Calculated properties

Compound, Symmetry, Theory, AFQMC correction to the cohesive energy [eV per atom]
In2AsP, P-4m2, AFQMC on cohesion (against r²SCAN), 0.09
B2Ba2MgO6, R-3m, AFQMC on cohesion (against r²SCAN), -0.07
Sr2CaF6, I4/mmm, AFQMC on cohesion (against r²SCAN), -0.09
α-anhydrous magnesium chloride, R-3m, AFQMC on cohesion (against r²SCAN), 0.05
wurtzite GaP, P63mc, AFQMC on cohesion (against r²SCAN), 0.12
KBiTe2, R-3m, AFQMC on cohesion (against r²SCAN+rVV10), -0.09
CuFSeSr, P4/nmm, AFQMC on cohesion (against r²SCAN), -0.11
GeSbSe, C2/m, AFQMC on cohesion (against r²SCAN+rVV10), -0.03
ordered Ba0.5Sr0.5O, R-3m, AFQMC on cohesion (against r²SCAN), -0.10
CaMg2As2, P-3m1, AFQMC on cohesion (against r²SCAN), -0.11
AsMgPSi, Cc, AFQMC on cohesion (against r²SCAN), 0.02
alpha-germanium(II) telluride, -, AFQMC on cohesion (against r²SCAN), 0.09
CaP2Zn2, P-3m1, AFQMC on cohesion (against r²SCAN), -0.16
ordered Sr0.5Ca0.5ClF, P4/nmm, AFQMC on cohesion (against r²SCAN), -0.06
SbSiTe3, R-3, AFQMC on cohesion (against r²SCAN+rVV10), -0.09
BeMgP4Si2, I-4, AFQMC on cohesion (against r²SCAN), 0.05